{"formula": "amorphous InGaZnO4", "case": "In atom (bonded to 6 O; 3.76 Å from the defect) at interstitial H (charge -1; as a hydroxyl; nearest metals In at 2.6 Å, Zn at 2.6 Å, Ga at 2.7 Å, Ga at 2.8 Å and In at 3.0 Å)", "xc": "r2SCAN meta-GGA", "remark": "not checked against measurements; a learned potential made the glass; metals trap two of the electrons, and in HSE06 such forms are almost never as stable as charge +1; includes a lasting rearrangement of the glass; without the cell's charged background, about 0.2 eV higher per unit of positive charge; with the core hole its sign may differ", "initial-state In 1s core-level binding energy shift relative to the In average in the defect-free film [eV]": -0.24, "change in the atom's initial-state In 1s binding energy on introducing the defect [eV]": -0.03}